First-principles data

Compound  Symmetry  System  observed  Method  Remark  Result
BaLa2S4  Fd-3m, No. 227  -  -  GGA-PBEsol  -  harmonic mean of the directional hole effective masses 0.982 mₑ; G_Hill 8.38 GPa; Hill Young's modulus EH 23.80 GPa; elastic modulus C11 53.71 GPa; elastic modulus C12 47.88 GPa; elastic modulus C44 16.39 GPa
CoAu5  Cmmm, No. 65  -  -  PBEsol+DMFT  not the ground state  highest long-lived on-site d-electron moment in the paramagnetic (PM) phase 1.876 μB; highest instantaneous on-site magnetic moment of the d electrons 1.956 μB
Cd2HgSnS4  Pmm2  -  -  HSE  -  enthalpy of formation -0.45 eV per atom
ordered SrSe0.5Te0.5  R3m, No. 160  -  -  GGA-PBEsol  without LO-TO splitting  highest optical phonon frequency at Γ 159 cm⁻¹
orthorhombic tin(II) selenide  Pnma, No. 62  +2.25% shear strain between [010] and [100]  -  r²SCAN+rVV10  -  frequency of the lowest Γ-point optical mode (negative values denote imaginary frequencies) 33.24 cm⁻¹
ordered MgSe0.5Te0.5  P4/mmm, No. 123  -  -  WC  -  conduction-band effective mass 0.24 mₑ
Rb2Li2ThO4  C2/m  -  -  r²SCAN  -  enthalpy of formation -2.46 eV per atom
TiAu2Cd  Fm-3m, No. 225  -  -  WC  -  near-Fermi-level density of states (DOS, window half-width ≈ 0.2 eV) 0.573 states/eV per atom; mean magnitude of the group velocity on the Fermi surface 4.683 10⁵ m/s
In3P2As  P-3m1, No. 164  -  -  r²SCAN  -  near-Fermi-level density of states (DOS, window half-width ≈ 0.2 eV) 0.449 states/eV per atom; Drude ħω_p (rms average over x, y and z) 5.807 eV; ħω_p,ab 5.877 eV; Drude plasma energy ħω_p along the c axis 5.664 eV; ⟨ρλ⟩ (orientational average) 11.75 10⁻¹⁶ Ω m²; ab-plane ρ × λ 11.59 10⁻¹⁶ Ω m²
ordered Hf1.5Ti0.5Pd  P4mm, No. 99  -0.8% biaxial strain in the (001) plane  -  TM  -  near-Fermi-level density of states (DOS, window half-width ≈ 0.2 eV) 0.668 states/eV per atom; strain-induced change in total energy 0.798 meV per atom; average in-plane stress (tensile positive) -0.876 GPa
AgCu  Pm-3m  -  AgCu (amorphous): density 9.75 g/cm³ (metallic glass)  r²SCAN  -  theoretical density 9.884 g/cm³; average distance from each atom to its closest neighbor 2.655 angstrom; cell length a 3.065 angstrom; avg. NN distance at the Ag site (8 neighbors) 2.655 angstrom
CsRbSbF5  Amm2, No. 38  +0.8% biaxial strain in the (100) plane  -  r²SCAN  -  mean atomic volume 20.4 A^3/atom